Simulation summary

Crystal  Space group  System  Functional  Theoretical width of the largest electronic gap close to EF [eV]  Theoretical HOMO-LUMO energy gap ΔEHL [eV]
MgZn3S2Te2  Pm  -  HSE06 hybrid DFT  1.677  1.677
RaPdO₂  No. 63  Sr_Ra, 12.5% Sr substitution  HSE06 hybrid DFT  2.566  2.566